Calculated properties

| Crystal | Case | Functional | Remark | Result |
|---|---|---|---|---|
| a shorted capacitor of polar (Pca21) Hf0.5Zr0.5O2 (111) between Ru(0001) electrodes | 6 cation planes thick, ordered alloy, hcp Ru strained to fit the film, abrupt single-domain model, polarization counted from cubic fluorite, with 1/2 O added and 1/2 H added for each outermost cation at its top interface, polarized toward the top interface, at the interface that the polarization points away from | r2SCAN+rVV10 | not checked against measurements; the film became distorted at an interface | interface distance d from the film's terminal cations to the electrode's first atomic layer 2.91 angstrom; first-layer buckling of the electrode 0.15 angstrom; Q$_{Bader}$/A of the electrode's nearer half 1.58 e/nm²; Bader atomic charge averaged over the film's outermost O atoms -1.24 e; height of the film's outermost O atom relative to its last cation plane 1.01 angstrom |
| wurtzite-phase Al$_{0.67}$Sc$_{0.33}$N (0001) layer between two grounded Ti-terminated TiN (111) contacts | single-domain film 8 cation planes thick, atomically sharp contacts, less abundant cation ordered in zigzag chains, rock-salt TiN strained to match the film, interface at the head of the polarization vector | r2SCAN+rVV10 | not checked against measurements; the electrode is strained by up to 5.6% | interface distance d from the film's terminal cations to the electrode's first atomic layer 2.60 angstrom; first-layer buckling of the electrode 0.21 angstrom; Q$_{Bader}$/A of the electrode's nearer half -0.02 e/nm²; Bader atomic charge averaged over the film's outermost N atoms -2.23 e; height of the film's outermost N atom relative to its last cation plane -0.52 angstrom |
| WZ Al$_{0.67}$Sc$_{0.33}$N(0001) between B-terminated TiB$_{2}$(0001) plates with no voltage across them | 8 cation planes thick, ordered alloy with zigzag chains of the rarer cation, AlB2-type TiB2 strained to fit the film, abrupt single-domain model, at the interface that the polarization points toward | r2SCAN+rVV10 | not checked against measurements; the electrode is strained by up to 6.8%; an electrode reconstructed | interface distance d from the film's terminal cations to the electrode's first atomic layer 2.22 angstrom; first-layer buckling of the electrode 0.02 angstrom; Q$_{Bader}$/A of the electrode's nearer half -5.53 e/nm²; Bader atomic charge averaged over the film's outermost N atoms -2.19 e; height of the film's outermost N atom relative to its last cation plane -0.58 angstrom |
| wurtzite-phase Al$_{0.75}$Sc$_{0.25}$N (0001) layer between two grounded Si-terminated NiSi$_{2}$ (111) contacts | 8 cation planes thick, ordered alloy with zigzag chains of the rarer cation, fluorite-type NiSi2 strained to fit the film, abrupt single-domain model, at the interface that the polarization points away from | r2SCAN+rVV10 | not checked against measurements | interface distance d from the film's terminal cations to the electrode's first atomic layer 2.42 angstrom; first-layer buckling of the electrode 0.05 angstrom; Q$_{Bader}$/A of the electrode's nearer half 4.94 e/nm²; Bader atomic charge averaged over the film's outermost N atoms -2.23 e; height of the film's outermost N atom relative to its last cation plane 0.76 angstrom |